KLuPo<sub>2</sub> (#194)
functional: vdW-DF-C09
lowest optical phonon at the zone centre (negative if imaginary): 20.44 cm⁻¹

CuAu-ordered CuInS<sub>2</sub> (#115), ε<sub>biax</sub> = +3% in the (100) plane
functional: LDA
energy relative to the unstrained cell: 14.94 meV/atom
mean in-plane stress, positive in tension: 4.004 GPa

TaTiGeSi<sub>3</sub> (#5)
functional: GGA-PBEsol
density of states within about 0.2 eV of the Fermi level: 0.258 states/eV per atom
shear modulus (Hill average): 125.3 GPa
Young's modulus (Hill average): 300.7 GPa
Drude plasma energy (mean over directions): 4.247 eV
resistivity times mean free path, ρλ (mean over directions): 20.51 10⁻¹⁶ Ω m²
Poisson's ratio (Hill average): 0.200

VSi2I6 (C2/m)
functional: PBEsol+DMFT
largest lasting moment of a d shell in the paramagnet: 2.998 μB
largest instantaneous moment of a d shell: 3.088 μB

YTlSe3 (R3m)
functional: r2SCAN+D3(BJ)
hole mass (harmonic mean over directions): 0.532 m_e

Rb2PdH6 (Fm-3m)
functional: HSE
calculated band gap: 4.49 eV

NbNiPt<sub>2</sub> (#59)
functional: HSEsol
density of states within about 0.2 eV of the Fermi level: 0.350 states/eV per atom

L11 PtPd (R-3m)
functional: GGA-PBEsol
density of states within about 0.2 eV of the Fermi level: 1.877 states/eV per atom
mean Fermi velocity: 3.523 10⁵ m/s
shear modulus (Hill average): 69.60 GPa
Young's modulus (Hill average): 191.1 GPa
elastic constant C11: 369.3 GPa
elastic constant C12: 203.6 GPa

GaSb, ε<sub>biax</sub> = +1.2% in the (111) plane
functional: r²SCAN
energy relative to the unstrained cell: 2.969 meV/atom
mean in-plane stress, positive in tension: 1.419 GPa

GeBi2Te4 (R-3m)
functional: GFN1-xTB (tight binding)
lowest optical phonon at the zone centre (negative if imaginary): -149.5 cm⁻¹

MgCN<sub>2</sub> (#166), under biaxial strain of +2% in the (0001) plane, other dimensions fixed
functional: GGA-PBEsol
energy relative to the unstrained cell: 4.724 meV/atom
mean in-plane stress, positive in tension: 3.572 GPa

PbSiO<sub>4</sub> (#20)
functional: r²SCAN
formation energy: -1.79 eV/atom

L10 ZnPt (P4/mmm)
functional: r2SCAN-L
formation energy: -0.58 eV/atom

Hf<sub>2</sub>GeS<sub>4</sub>Se<sub>2</sub> (#8)
functional: rVV10
volume: 23.9 Å³/atom

Hf2ZrRu3Fe3Si3 (Imm2)
functional: MACE-MPA-0 (machine-learned potential)
formation energy: -0.55 eV/atom

Rb<sub>2</sub>CaBr<sub>2</sub>I<sub>2</sub> (#139)
functional: SevenNet-0 (machine-learned potential)
formation energy: -1.86 eV/atom